Relaxed structures from a DFT study of interstitial H near the interface of pseudomorphic Al0.5Ga0.5N on GaN(0001)

They can include metastable forms and reference structures, such as a clean host or a free molecule. Learned potentials proposed many of the starting structures, and made any amorphous part.

A periodic cell (Al80Ga240HN320, net moment 1 μB), relaxed in HSE06:
641
Lattice="12.7344 11.0283 0 -12.7344 11.0283 0 0 0 25.6158" pbc="T T T"
N 0.002 1.84 0.726
N -4.778 4.594 0.681
N -1.59 4.597 0.725
N 1.588 4.594 0.675
N 4.777 4.597 0.719
N -6.37 7.351 0.681
N -3.184 7.354 0.725
N -0.008 7.354 0.674
N 3.185 7.354 0.72
N 6.369 7.354 0.674
N -11.142 10.11 0.725
N -7.962 10.107 0.68
N -4.775 10.111 0.726
N -1.596 10.11 0.68
N 1.593 10.11 0.726
N 4.773 10.108 0.681
N 7.961 10.112 0.725
N 11.14 10.109 0.681
N -9.554 12.86 0.674
N -6.367 12.868 0.725
N -3.187 12.866 0.681
N 0.001 12.868 0.726
N 3.181 12.865 0.681
N 6.369 12.868 0.726
N 9.549 12.866 0.681
N -4.779 15.623 0.681
N -1.591 15.625 0.726
N 1.589 15.622 0.681
N 4.777 15.624 0.726
N -3.181 18.382 0.725
N -0.002 18.379 0.681
N 3.185 18.381 0.725
Ga -3.189 3.674 1.334
Ga 0.005 3.68 1.347
Ga 3.178 3.669 1.321
Ga -4.782 6.43 1.334
Ga -1.589 6.437 1.346
Ga 1.582 6.433 1.321
Ga 4.784 6.439 1.334
Ga -9.547 9.193 1.347
Ga -6.373 9.187 1.334
Ga -3.18 9.194 1.347
Ga -0.007 9.189 1.333
Ga 3.188 9.192 1.347
Ga 6.363 9.189 1.333
Ga 9.555 9.194 1.347
Ga -11.138 11.949 1.346
Ga -7.965 11.943 1.332
Ga -1.598 11.945 1.334
Ga 4.77 11.945 1.334
Ga 11.137 11.945 1.334
Ga -4.772 11.951 1.347
Ga 1.596 11.95 1.348
Ga 7.964 11.951 1.347
Ga -6.364 14.708 1.347
Ga -3.19 14.702 1.334
Ga 0.004 14.707 1.347
Ga 3.178 14.701 1.334
Ga 6.372 14.707 1.347
Ga -4.78 17.46 1.333
Ga -1.587 17.464 1.347
Ga 1.586 17.458 1.334
Ga 4.779 17.464 1.347
Ga -0.006 20.215 1.334
N -3.186 3.676 3.296
N 0.003 3.679 3.305
N 3.181 3.654 3.275
N -4.78 6.432 3.295
N -1.596 6.435 3.303
N 1.57 6.444 3.275
N 4.795 6.446 3.283
N -9.55 9.191 3.303
N -6.369 9.188 3.295
N -3.183 9.192 3.303
N -0.005 9.194 3.295
N 3.185 9.19 3.304
N 6.367 9.194 3.295
N 9.552 9.192 3.303
N -11.144 11.944 3.303
N -7.96 11.942 3.295
N -4.775 11.949 3.304
N -1.596 11.948 3.295
N 1.593 11.948 3.304
N 4.773 11.946 3.296
N 11.141 11.947 3.296
N 7.961 11.95 3.304
N -6.368 14.707 3.304
N -3.187 14.704 3.296
N 0.001 14.706 3.303
N 3.181 14.703 3.296
N 6.368 14.706 3.303
N -4.773 17.461 3.295
N -1.589 17.462 3.303
N 1.589 17.46 3.295
N 4.776 17.462 3.303
N -0.003 20.216 3.295
Ga -0.001 1.838 3.931
Ga -4.775 4.596 3.934
Ga -1.593 4.596 3.931
Ga 1.598 4.6 3.928
Ga 4.767 4.599 3.925
Ga 3.182 7.344 3.925
Ga -6.368 7.352 3.934
Ga -3.188 7.352 3.931
Ga -0.007 7.357 3.931
Ga 6.375 7.357 3.931
Ga -11.145 10.107 3.931
Ga -7.958 10.108 3.934
Ga -4.778 10.109 3.931
Ga -1.594 10.112 3.934
Ga 1.59 10.108 3.931
Ga 4.775 10.109 3.934
Ga 7.959 10.111 3.931
Ga 11.143 10.11 3.934
Ga -9.551 12.859 3.931
Ga -6.37 12.867 3.931
Ga -3.185 12.868 3.935
Ga -0.002 12.866 3.931
Ga 3.184 12.867 3.935
Ga 6.365 12.866 3.931
Ga 9.552 12.868 3.935
Ga -4.776 15.625 3.934
Ga -1.594 15.623 3.931
Ga 1.592 15.624 3.934
Ga 4.773 15.623 3.931
Ga -3.183 18.381 3.931
Ga 0.001 18.38 3.934
Ga 3.182 18.38 3.931
H 3.183 5.513 4.836
N -0.004 1.834 5.892
N -4.778 4.596 5.892
N -1.598 4.595 5.892
N 1.574 4.586 5.911
N 4.79 4.585 5.909
N -6.368 7.352 5.893
N -3.185 7.352 5.891
N -0.002 7.354 5.892
N 3.182 7.371 5.909
N 6.368 7.354 5.892
N -11.144 10.108 5.891
N -7.96 10.109 5.893
N -4.776 10.107 5.891
N -1.593 10.11 5.893
N 1.588 10.114 5.892
N 4.777 10.114 5.894
N 7.958 10.11 5.891
N 11.141 10.108 5.893
N -9.552 12.865 5.891
N -6.366 12.862 5.892
N -3.184 12.866 5.893
N -0.003 12.868 5.891
N 3.183 12.868 5.893
N 6.367 12.868 5.891
N 9.55 12.866 5.893
N -4.771 15.623 5.894
N -1.592 15.624 5.891
N 1.591 15.624 5.893
N 4.773 15.624 5.891
N -3.185 18.38 5.891
N -0.001 18.381 5.893
N 3.182 18.38 5.891
Ga -3.188 3.676 6.526
Ga -0.017 3.667 6.533
Ga 3.183 3.67 6.533
Ga -4.777 6.434 6.525
Ga -1.594 6.433 6.525
Ga 1.585 6.437 6.534
Ga 4.779 6.436 6.533
Ga -9.552 9.19 6.525
Ga -6.368 9.19 6.525
Ga -3.185 9.19 6.525
Ga -0.001 9.192 6.525
Ga 3.182 9.208 6.533
Ga 6.367 9.192 6.525
Ga 9.549 9.19 6.525
Ga -11.145 11.946 6.525
Ga -7.959 11.947 6.525
Ga -4.775 11.944 6.525
Ga -1.592 11.948 6.525
Ga 7.957 11.948 6.525
Ga 11.14 11.944 6.525
Ga 1.589 11.951 6.525
Ga 4.776 11.951 6.525
Ga -6.353 14.696 6.533
Ga -3.181 14.704 6.526
Ga -0.001 14.705 6.525
Ga 3.183 14.705 6.525
Ga 6.365 14.705 6.525
Ga -4.775 17.461 6.525
Ga -1.593 17.461 6.525
Ga 1.591 17.462 6.525
Ga 4.774 17.462 6.525
Ga -0.001 20.218 6.525
N -3.186 3.676 8.484
N -0.006 3.674 8.492
N 3.182 3.675 8.488
N -4.777 6.434 8.483
N -1.593 6.433 8.486
N 1.59 6.434 8.488
N 4.775 6.434 8.491
N -9.552 9.19 8.485
N -6.368 9.19 8.483
N -3.185 9.19 8.485
N -0.001 9.191 8.484
N 3.182 9.195 8.492
N 6.366 9.191 8.484
N 9.549 9.19 8.485
N -11.145 11.947 8.486
N -7.96 11.948 8.483
N -4.776 11.946 8.486
N -1.593 11.948 8.483
N 1.59 11.948 8.486
N 4.775 11.949 8.483
N 7.957 11.947 8.486
N 11.141 11.946 8.484
N -6.365 14.702 8.492
N -3.184 14.704 8.484
N -0.001 14.705 8.485
N 3.182 14.705 8.483
N 6.365 14.705 8.485
N -4.777 17.461 8.483
N -1.593 17.461 8.485
N 1.591 17.462 8.483
N 4.774 17.462 8.485
N -0.001 20.219 8.483
Ga -0.004 1.835 9.122
Ga -4.777 4.596 9.116
Ga -1.597 4.595 9.122
Ga 1.589 4.595 9.117
Ga 4.775 4.593 9.12
Ga -6.368 7.353 9.116
Ga -3.186 7.351 9.119
Ga -0.002 7.354 9.119
Ga 3.181 7.354 9.12
Ga 6.368 7.354 9.119
Ga -11.145 10.108 9.118
Ga -7.959 10.11 9.116
Ga -4.777 10.108 9.119
Ga -1.592 10.11 9.116
Ga 1.588 10.111 9.122
Ga 4.776 10.112 9.119
Ga 7.956 10.109 9.119
Ga 11.142 10.109 9.116
Ga -9.551 12.865 9.119
Ga -6.369 12.863 9.122
Ga -3.184 12.867 9.116
Ga -0.003 12.867 9.119
Ga 3.183 12.868 9.116
Ga 6.365 12.867 9.119
Ga 9.55 12.867 9.116
Ga -4.773 15.624 9.119
Ga -1.594 15.623 9.119
Ga 1.592 15.624 9.116
Ga 4.773 15.623 9.119
Ga -3.186 18.38 9.119
Ga 0 18.381 9.116
Ga 3.181 18.38 9.118
N -0.004 1.836 11.081
N -4.775 4.596 11.074
N -1.597 4.594 11.081
N 1.592 4.596 11.074
N 4.772 4.593 11.08
N -6.367 7.353 11.073
N -3.188 7.351 11.079
N 0 7.354 11.075
N 3.18 7.351 11.08
N 6.368 7.354 11.075
N -11.147 10.108 11.079
N -7.958 10.11 11.073
N -4.779 10.108 11.079
N -1.591 10.111 11.073
N 1.587 10.108 11.081
N 4.777 10.111 11.075
N 7.955 10.108 11.079
N 11.143 10.11 11.073
N -9.55 12.867 11.075
N -6.371 12.864 11.081
N -3.183 12.868 11.074
N -0.004 12.865 11.079
N 3.184 12.868 11.074
N 6.363 12.865 11.079
N 9.551 12.868 11.074
N -4.774 15.625 11.075
N -1.596 15.622 11.079
N 1.593 15.625 11.073
N 4.771 15.622 11.079
N -3.188 18.379 11.079
N 0.001 18.382 11.073
N 3.18 18.379 11.079
Ga -3.188 3.675 11.717
Ga 0 3.677 11.706
Ga 3.18 3.675 11.717
Ga -4.779 6.432 11.716
Ga -1.592 6.434 11.707
Ga 1.588 6.432 11.717
Ga 4.776 6.434 11.706
Ga -9.55 9.191 11.705
Ga -6.371 9.189 11.716
Ga -3.183 9.191 11.706
Ga -0.004 9.189 11.718
Ga 3.184 9.192 11.706
Ga 6.364 9.189 11.718
Ga 9.551 9.191 11.706
Ga -11.142 11.948 11.707
Ga -7.963 11.945 11.717
Ga -4.775 11.948 11.706
Ga -1.596 11.946 11.716
Ga 1.592 11.949 11.706
Ga 4.772 11.947 11.717
Ga 7.959 11.948 11.706
Ga 11.138 11.945 11.717
Ga -6.366 14.705 11.706
Ga -3.187 14.703 11.717
Ga 0.001 14.706 11.706
Ga 3.18 14.703 11.716
Ga 6.367 14.706 11.706
Ga -4.779 17.46 11.718
Ga -1.591 17.463 11.706
Ga 1.588 17.46 11.716
Ga 4.776 17.463 11.705
Ga -0.004 20.217 11.716
N -3.215 3.659 13.684
N 0.029 3.694 13.661
N 3.152 3.659 13.684
N -4.807 6.416 13.684
N 1.56 6.416 13.684
N -1.562 6.451 13.661
N 4.805 6.451 13.66
N -9.521 9.208 13.66
N -6.399 9.173 13.684
N -3.154 9.208 13.66
N -0.031 9.173 13.685
N 3.213 9.208 13.661
N 6.336 9.173 13.685
N 9.58 9.208 13.66
N -7.99 11.93 13.684
N -1.623 11.93 13.684
N 4.744 11.93 13.684
N 11.111 11.93 13.684
N -11.113 11.965 13.661
N -4.746 11.965 13.661
N 1.621 11.966 13.661
N 7.988 11.965 13.66
N -6.338 14.722 13.661
N -3.215 14.687 13.684
N 0.03 14.722 13.66
N 3.152 14.687 13.684
N 6.397 14.722 13.66
N -4.807 17.444 13.685
N 1.561 17.444 13.684
N -1.562 17.479 13.66
N 4.805 17.479 13.66
N -0.031 20.201 13.684
Ga 0.001 1.84 14.279
Al -4.778 4.595 14.265
Ga -1.591 4.597 14.279
Al 1.589 4.595 14.265
Ga 4.777 4.597 14.279
Al -6.37 7.352 14.265
Ga -3.182 7.354 14.279
Al -0.002 7.352 14.266
Ga 3.185 7.354 14.278
Al 6.365 7.352 14.266
Ga -11.141 10.111 14.279
Al -7.961 10.108 14.265
Ga -4.774 10.111 14.279
Al -1.594 10.109 14.265
Ga 1.593 10.111 14.279
Al 4.773 10.109 14.265
Ga 7.96 10.111 14.279
Al 11.14 10.109 14.265
Al -9.553 12.866 14.265
Ga -6.366 12.868 14.279
Al -3.186 12.866 14.265
Ga 0.001 12.868 14.279
Al 3.181 12.866 14.266
Ga 6.369 12.868 14.279
Al 9.548 12.866 14.265
Al -4.778 15.623 14.265
Ga -1.59 15.625 14.279
Al 1.59 15.623 14.265
Ga 4.777 15.625 14.279
Ga -3.182 18.382 14.279
Al -0.002 18.38 14.265
Ga 3.185 18.382 14.278
N 0.028 1.855 16.237
N -4.809 4.577 16.162
N -1.564 4.612 16.237
N 1.558 4.577 16.161
N 4.803 4.612 16.237
N -6.401 7.334 16.161
N -0.033 7.334 16.162
N 6.334 7.334 16.162
N -3.156 7.369 16.237
N 3.211 7.369 16.237
N -11.115 10.126 16.237
N -7.992 10.091 16.162
N -4.748 10.126 16.237
N -1.625 10.091 16.162
N 1.619 10.126 16.237
N 4.742 10.091 16.162
N 7.987 10.126 16.237
N 11.109 10.091 16.162
N -9.584 12.848 16.162
N -3.217 12.848 16.162
N 3.15 12.848 16.162
N 9.517 12.848 16.162
N -6.339 12.883 16.237
N 0.028 12.883 16.237
N 6.395 12.883 16.237
N -4.809 15.605 16.162
N -1.564 15.64 16.237
N 1.558 15.605 16.162
N 4.803 15.64 16.237
N -3.156 18.397 16.237
N -0.033 18.362 16.162
N 3.211 18.397 16.237
Ga -3.194 3.671 16.805
Al 0.004 3.679 16.8
Ga 3.173 3.671 16.805
Ga -4.786 6.428 16.805
Al -1.588 6.437 16.801
Ga 1.582 6.428 16.805
Al 4.78 6.437 16.8
Al -9.546 9.193 16.801
Ga -6.377 9.185 16.805
Al -3.179 9.194 16.801
Ga -0.01 9.185 16.805
Al 3.188 9.194 16.801
Ga 6.357 9.185 16.805
Al 9.555 9.194 16.801
Ga -7.969 11.942 16.805
Ga -1.602 11.942 16.805
Ga 4.765 11.942 16.805
Ga 11.132 11.942 16.805
Al -11.138 11.95 16.801
Al -4.771 11.951 16.801
Al 1.596 11.951 16.801
Al 7.963 11.951 16.801
Al -6.363 14.708 16.8
Ga -3.194 14.699 16.805
Al 0.004 14.708 16.801
Ga 3.173 14.699 16.805
Al 6.371 14.708 16.801
Ga -4.785 17.456 16.805
Al -1.587 17.465 16.801
Ga 1.582 17.456 16.805
Al 4.78 17.465 16.801
Ga -0.01 20.213 16.805
N 0.033 3.696 18.695
N -1.559 6.453 18.695
N 4.809 6.453 18.695
N -9.518 9.21 18.695
N -3.15 9.21 18.695
N 3.217 9.21 18.695
N 9.584 9.21 18.695
N -11.109 11.967 18.695
N -4.742 11.967 18.695
N 1.625 11.968 18.695
N 7.992 11.967 18.695
N -6.334 14.724 18.695
N 0.033 14.724 18.695
N 6.4 14.724 18.695
N -1.558 17.481 18.695
N 4.809 17.481 18.695
N -3.216 3.658 18.764
N 3.151 3.658 18.764
N -4.808 6.415 18.764
N 1.559 6.415 18.764
N -6.399 9.172 18.764
N -0.032 9.172 18.764
N 6.335 9.172 18.764
N -7.991 11.929 18.764
N -1.624 11.93 18.764
N 4.743 11.93 18.764
N 11.11 11.929 18.764
N -3.216 14.686 18.764
N 3.151 14.686 18.765
N -4.808 17.444 18.764
N 1.559 17.443 18.764
N -0.032 20.2 18.764
Ga 0.007 1.843 19.333
Al -4.782 4.592 19.333
Ga -1.584 4.6 19.333
Al 1.585 4.592 19.332
Ga 4.783 4.6 19.333
Al -6.374 7.349 19.333
Al -0.007 7.349 19.332
Al 6.361 7.349 19.332
Ga -3.176 7.357 19.333
Ga 3.191 7.357 19.333
Ga -11.135 10.114 19.333
Al -7.965 10.106 19.332
Ga -4.768 10.114 19.334
Al -1.598 10.107 19.333
Ga 1.599 10.115 19.333
Al 4.769 10.107 19.332
Ga 7.967 10.114 19.334
Al 11.136 10.106 19.333
Al -9.557 12.863 19.332
Ga -6.359 12.871 19.333
Al -3.19 12.863 19.333
Ga 0.008 12.872 19.334
Al 3.177 12.863 19.333
Ga 6.375 12.871 19.334
Al 9.544 12.863 19.333
Al -4.782 15.62 19.332
Ga -1.584 15.629 19.334
Al 1.585 15.62 19.333
Ga 4.783 15.628 19.334
Ga -3.176 18.386 19.333
Al -0.006 18.377 19.333
Ga 3.191 18.385 19.334
N -4.811 4.575 21.226
N 1.556 4.575 21.224
N -6.403 7.332 21.226
N -0.036 7.333 21.225
N 6.332 7.333 21.225
N -7.995 10.089 21.225
N -1.628 10.09 21.225
N 4.74 10.09 21.225
N 11.107 10.09 21.226
N -9.587 12.846 21.225
N -3.219 12.847 21.226
N 3.148 12.846 21.226
N 9.515 12.847 21.226
N -4.811 15.603 21.225
N 1.556 15.603 21.226
N -0.036 18.36 21.226
N 0.029 1.856 21.294
N -1.563 4.613 21.294
N 4.805 4.613 21.294
N -3.155 7.37 21.294
N 3.213 7.37 21.294
N -11.113 10.127 21.294
N -4.746 10.127 21.295
N 1.621 10.128 21.294
N 7.989 10.127 21.294
N -6.337 12.884 21.294
N 0.03 12.884 21.295
N 6.397 12.884 21.295
N -1.562 15.641 21.295
N 4.805 15.641 21.295
N -3.153 18.399 21.294
N 3.213 18.398 21.295
Ga -3.194 3.671 21.863
Al 0.004 3.679 21.863
Ga 3.173 3.67 21.861
Ga -4.786 6.428 21.863
Al -1.588 6.437 21.863
Ga 1.581 6.428 21.861
Al 4.78 6.437 21.863
Al -9.546 9.194 21.864
Ga -6.378 9.185 21.863
Al -3.179 9.194 21.864
Ga -0.011 9.185 21.862
Al 3.188 9.194 21.863
Ga 6.357 9.185 21.862
Al 9.556 9.194 21.864
Ga -7.969 11.941 21.862
Ga -1.603 11.942 21.863
Ga 4.765 11.942 21.863
Ga 11.132 11.942 21.863
Al -11.139 11.95 21.863
Al -4.771 11.951 21.865
Al 1.596 11.951 21.865
Al 7.964 11.951 21.865
Al -6.362 14.708 21.863
Ga -3.194 14.699 21.863
Al 0.005 14.708 21.865
Ga 3.173 14.699 21.863
Al 6.372 14.708 21.865
Ga -4.786 17.456 21.862
Al -1.587 17.465 21.865
Ga 1.581 17.456 21.863
Al 4.78 17.465 21.865
Ga -0.011 20.213 21.863
N -3.218 3.657 23.822
N 0.034 3.696 23.758
N 3.149 3.656 23.82
N -4.81 6.414 23.822
N 1.556 6.415 23.82
N -1.559 6.454 23.758
N 4.811 6.455 23.758
N -9.516 9.211 23.76
N -6.401 9.171 23.822
N -3.149 9.211 23.76
N -0.035 9.173 23.82
N 3.218 9.212 23.758
N 6.333 9.173 23.82
N 9.586 9.211 23.76
N -7.992 11.927 23.82
N -1.627 11.929 23.822
N 4.741 11.928 23.822
N 11.108 11.928 23.822
N -11.109 11.967 23.758
N -4.741 11.968 23.76
N 1.626 11.968 23.76
N 7.994 11.968 23.76
N -6.332 14.725 23.758
N -3.218 14.685 23.822
N 0.035 14.725 23.76
N 3.149 14.685 23.822
N 6.402 14.725 23.76
N -4.809 17.442 23.82
N 1.557 17.442 23.822
N -1.557 17.482 23.76
N 4.81 17.482 23.76
N -0.035 20.199 23.822
Ga 0.005 1.842 24.388
Al -4.779 4.593 24.398
Ga -1.587 4.599 24.388
Al 1.587 4.593 24.393
Ga 4.781 4.598 24.384
Al -6.371 7.35 24.397
Ga -3.179 7.356 24.388
Al -0.006 7.352 24.393
Ga 3.188 7.357 24.384
Al 6.365 7.352 24.393
Ga -11.138 10.113 24.388
Al -7.963 10.107 24.397
Ga -4.771 10.113 24.389
Al -1.596 10.108 24.397
Ga 1.596 10.113 24.389
Al 4.771 10.108 24.397
Ga 7.964 10.113 24.388
Al 11.139 10.108 24.397
Al -9.555 12.862 24.393
Ga -6.363 12.87 24.388
Al -3.188 12.865 24.398
Ga 0.005 12.87 24.389
Al 3.179 12.864 24.398
Ga 6.372 12.87 24.389
Al 9.547 12.865 24.398
Al -4.78 15.622 24.397
Ga -1.587 15.627 24.389
Al 1.588 15.621 24.398
Ga 4.78 15.627 24.389
Ga -3.178 18.384 24.388
Al -0.004 18.379 24.397
Ga 3.188 18.384 24.389
